Simulation summary

Compound  Symmetry  Case  Method  Remark  Result
CuTe₂Br  No. 14  hole-type charge carriers  HSE06 with spin–orbit coupling  -  Seebeck coefficient at 300 K (doping 1e+18 per cm³) 612 μV/K; Seebeck coefficient at 300 K (doping 1e+19 per cm³) 415 μV/K; Seebeck coefficient at 300 K (doping 1e+20 per cm³) 223 μV/K; Seebeck coefficient at 300 K (doping 1e+21 per cm³) 79 μV/K
La2BiCuS5  Pnma  -  r2SCAN with spin–orbit coupling  The undoped crystal's own electrons and holes change the coefficient by 10 μV/K or more up to 10¹⁸ per cm³ at 900 K, and the second set's often at heavier doping and lower temperature too. Those values hang on the gap, and on giving electrons and holes the same relaxation time. r2SCAN usually makes a gap too narrow. HSE06 gives these bands a gap of 1.56 eV  undoped Seebeck coefficient (600 K) -371 μV/K; undoped Seebeck coefficient (900 K) -295 μV/K